Sr2AgBiO6 [P21/c] was studied in DFT-r2SCAN, where its splitting of the top two valence bands equals 0.00 eV.

Ga1 Mg2 O6 Sb1 [R3] was studied in DFT-r2SCAN, where its splitting of the top two valence bands equals 0.03 eV.

Within DFT-r2SCAN, Cu1 Sc1 Se2 [P2/m] is found to have a splitting of the top two valence bands of 0.01 eV.

C13H10FNO4S [Pc] was studied in r2SCAN+rVV10, where its splitting of the top two valence bands equals 0.00 eV.

Within r2SCAN+rVV10, KCuCdS2 [P2/c] is found to have a splitting of the top two valence bands of 0.22 eV.

Within r2SCAN+rVV10, Ca2TeI2 [P-3m1] is found to have a splitting of the top two valence bands of 0.00 eV.

Within r2SCAN+rVV10, Rb3PmTb2Se6 [C2/m] is found to have a splitting of the top two valence bands of 0.00 eV.

Within r2SCAN+rVV10, Na2AgBr2Cl [I4/mmm] is found to have a splitting of the top two valence bands of 0.00 eV.

Br8 K1 Li2 Pa1 [C2/m] was studied in r2SCAN+rVV10, where its splitting of the top two valence bands equals 0.38 eV.

Within r2SCAN+rVV10, Hf1 S4 Sr2 [Pbam] is found to have a splitting of the top two valence bands of 0.28 eV.

metavariscite-type InPO4·2H2O was studied in DFT-r2SCAN, where its splitting of the top two valence bands equals 0.00 eV.

Within r2SCAN+rVV10, Ag2 Br8 Ge3 [C2/m] is found to have a splitting of the top two valence bands of 0.41 eV.

Within r2SCAN+rVV10, K3Y3ZrSe8 [R-3m] is found to have a splitting of the top two valence bands of 0.00 eV.

Cd1 Ga1 N1 O1 [Pca2_1] was studied in DFT-r2SCAN, where its splitting of the top two valence bands equals 0.00 eV.

Within DFT-r2SCAN, beta-strontium imide is found to have a splitting of the top two valence bands of 0.03 eV.

Within r2SCAN+rVV10, KAg2SbS4 [I-42m] is found to have a splitting of the top two valence bands of 1.17 eV.